ZrOs/AlP(001) by r2SCAN with HSE06 band edges (remark: this method failed its lab check) -> electron Schottky barrier 0.50 eV, hole Schottky barrier 1.76 eV
LaPt2/SiGe(001) by r2SCAN -> interfacial energy per unit area (γ_int) -0.38 J/m^2
Hf2Pd/ZnSe(001) by r2SCAN -> interfacial energy per unit area (γ_int) -0.01 J/m^2
hexagonal Co(0001) with a HfSiO4(101) overlayer by r2SCAN+rVV10 (remark: this method missed its lab check) -> bulk static εr of the film material along the surface normal 11.4, bulk ε∞,zz of the film material (z along the film normal) 3.77
SrCaSi(100)/BaO2(110) heterojunction by r2SCAN+rVV10 with HSE06 band edges -> valence band offset Ev(film) − Ev(substrate) 2.89 eV, conduction band offset Ec(film) − Ec(substrate) -0.12 eV
Sr3V2O8(0001) with a Ti3AlN(111) overlayer by r2SCAN+rVV10 -> shortest film–substrate distance 1.92 angstrom, interfacial dipole shift 3.85 eV
SrSnO3(010)/LaOS(201) heterojunction by r2SCAN+rVV10 with HSE06 band edges -> valence band offset Ev(film) − Ev(substrate) -3.20 eV, conduction band offset Ec(film) − Ec(substrate) -2.14 eV
ZrCu5/InGaAs2(001) by r2SCAN with HSE06 band edges (remark: this method failed its lab check) -> electron Schottky barrier -0.22 eV, hole Schottky barrier 0.74 eV
Cu2CdSnS4(001) covered by FePt(001) by r2SCAN+rVV10 with HSE06 band edges (remark: this method failed a lab check: a barrier's change between two metals on one substrate) -> electron Schottky barrier 0.28 eV, hole Schottky barrier 0.79 eV
RuO2(100) with an YScO3(100) overlayer by r2SCAN+rVV10 (remark: an idealized interface; this method failed its lab check) -> relaxed-ion A/C of the interface 0.7 m²/F, relaxed-ion equivalent oxide thickness change ΔEOT 0.2 angstrom
CdSe0.6875S0.3125/ZnTe0.8125S0.1875 heterojunction, pseudomorphic on ZnTe(001) by HSE06 with spin–orbit coupling -> conduction band offset Ec(second layer) − Ec(first layer) 1.073 eV, valence band offset Ev(first layer) − Ev(second layer) -0.813 eV, computed bandgap of the first layer 1.523 eV, computed bandgap of the second layer 1.783 eV
NiGe(010)/Ge(001) interface with interstitial Cl, at a coverage of 1.55 × 10¹⁴ atoms cm⁻² by HSE06 (remark: another sort of site lies lower; a nearly equal site gives another shift; a lone dopant may differ; an idealized interface; the same calculation in r2SCAN failed its lab check) -> Schottky barrier height for electrons, φBn 0.66 eV, p-type Schottky barrier height 0.09 eV
Os(0001) on HfO2(100) (polar orthorhombic hafnia structure) by r2SCAN+rVV10 (remark: this method failed a lab check: a work of adhesion's change between two substrates) -> work of separation 1.71 J/m^2, work of adhesion Wad (at most 2γ_metal) 1.71 J/m^2, equilibrium contact angle 122 deg
InSb covered by a-HfO2 by r2SCAN (remark: a learned potential made the glass; this method failed its lab check) -> insulator mass density ρ 8.912 g/cm³, electronic dielectric constant of the gate insulator 4.128
AlSb/Al0.8125Ga0.1875Sb on GaSb(001) by HSE06 with spin–orbit coupling -> conduction band offset Ec(second layer) − Ec(first layer) 0.003 eV, valence band offset Ev(first layer) − Ev(second layer) -0.087 eV, computed bandgap of the first layer 1.456 eV, computed bandgap of the second layer 1.371 eV
GaN covered by a-Sr0.6Ti0.4O1.4 by r2SCAN with hybrid band edges (remark: a learned potential made the glass; this method failed a lab check: barrier for electrons) -> electron tunneling barrier 1.812 eV
KNbO3/BaZr0.5Ge0.5O3 on KNbO3(001) by a dielectric-dependent hybrid with spin–orbit coupling -> valence band offset Ev(first layer) − Ev(second layer) 0.250 eV, computed bandgap of the first layer 2.889 eV, computed bandgap of the second layer 6.148 eV
GaSb/AlSb heterojunction, pseudomorphic on AlSb(001) by HSE06 with spin–orbit coupling -> conduction band offset Ec(second layer) − Ec(first layer) 0.564 eV, valence band offset Ev(first layer) − Ev(second layer) 0.513 eV, computed bandgap of the first layer 0.466 eV, computed bandgap of the second layer 1.543 eV; vs measured: the interface of GaSb with AlSb: conduction band offset = 0.5 eV (AlSb's edge is the higher, superlattice), valence band offset = 0.4 eV (in size)
Y2In/diamond(110) by r2SCAN with HSE06 band edges (remark: this method failed its lab check) -> electron Schottky barrier 4.24 eV, hole Schottky barrier 1.06 eV
Tl/Ge(110) by r2SCAN -> interfacial energy per unit area (γ_int) 0.72 J/m^2
Si3Ge(210) [diamond structure (310)] with a ThIr5(10-10) overlayer by r2SCAN+rVV10 (remark: this method failed a lab check: work of separation) -> work of separation 3.88 J/m^2
F-43m BeS(110) on F-43m InAs(110) by r2SCAN+rVV10 with HSE06 band edges -> valence band offset Ev(film) − Ev(substrate) -1.69 eV, conduction band offset Ec(film) − Ec(substrate) 2.10 eV
RhSn2/SiGe(001) by r2SCAN -> interfacial energy per unit area (γ_int) 0.67 J/m^2
Mo0.5W0.5Te2 on MoTe2 by r2SCAN+rVV10 -> interlayer binding energy per unit area 17.06 meV/Å², interlayer separation 3.897 angstrom, dipole-induced potential step at the interface 0.019 eV
LaP(100) with an YSe(100) overlayer by r2SCAN+rVV10 -> shortest film–substrate distance 2.83 angstrom, interfacial dipole shift -0.71 eV
NaMgAs(001) with a SrHBr(001) overlayer by r2SCAN+rVV10 -> work of separation 0.35 J/m^2, shortest film–substrate distance 2.77 angstrom, interfacial dipole shift 0.81 eV
Immm CsS(011) on P42/mnm GeO2(110) by r2SCAN+rVV10 -> work of separation 0.39 J/m^2, shortest film–substrate distance 2.91 angstrom, interfacial dipole shift -2.88 eV
P-3m1 NiTe2(0001) on R-3m MgAl2Se4(0001) by r2SCAN+rVV10 -> shortest film–substrate distance 3.92 angstrom, interfacial dipole shift 0.23 eV
YAu/F-terminated diamond(111) by r2SCAN with HSE06 band edges (remark: this method failed its lab check) -> electron Schottky barrier 0.32 eV, hole Schottky barrier 4.98 eV
AlInAs2(112) [zincblende (110)]/ZnSnP2(110) heterojunction, coincidence cell 4 by r2SCAN+rVV10 with HSE06 band edges (remark: not checked against measurements) -> valence band offset Ev(film) − Ev(substrate) 0.24 eV, conduction band offset Ec(film) − Ec(substrate) -0.08 eV
Si_Ge at the NiGe(001)/Ge(001) interface, at a coverage of 1.03 × 10¹⁴ atoms cm⁻² by r2SCAN (remark: the Fermi level reaches a band edge; an idealized interface; this method failed its lab check) -> Schottky barrier height for electrons, φBn 0.38 eV, p-type Schottky barrier height -0.03 eV
VPt on O-terminated diamond(110) by r2SCAN -> interfacial energy per unit area (γ_int) -3.40 J/m^2